{"compound": "Y3IrCuNiAl3", "space_group": "P-6", "method": "SevenNet-0 (machine-learned potential)", "energy of formation [eV per atom]": -0.68}
{"compound": "BaAgBiS3", "space_group": "P21/m", "method": "HSE06", "energy of formation [eV per atom]": -0.98}